crystal & system & method & remark & base-10 logarithm of the reaction probability per incident gas molecule at 300 °C, if not blocked by the layer \\
\hline
BH3(ads) → BH2(ads) + H(ads) on Ru(0001) with 1.3 nm⁻² of preadsorbed hexafluoroacetylacetonate & 1.59 nm² cell, hfac: hexafluoroacetylacetonate & harmonic transition-state theory on optB88-vdW//rev-vdW-DF2 & the same calculation in rev-vdW-DF2 missed its lab check on clean surfaces' barriers; any barrier to entering the layer is left out & 0.0 \\